With HSE06 with spin–orbit coupling, we obtain for hole transport in tetragonal dicopper sulfide a Seebeck coefficient (1e+18 cm⁻³ doping, 900 K) of 828 uV/K, a Seebeck coefficient (1e+19 cm⁻³ doping, 900 K) of 630 uV/K, a Seebeck coefficient (1e+20 cm⁻³ doping, 900 K) of 432 uV/K and a Seebeck coefficient (1e+21 cm⁻³ doping, 900 K) of 234 uV/K.